DFT results

## MgZnSe2 in P-4m2, interstitial Li, an ordered alloy
r²SCAN+rVV10 with HSE06 band edges results
remark: a lower state may be missing
most positive stable charge: 1 e
lowest charge state that is stable: 0.00 e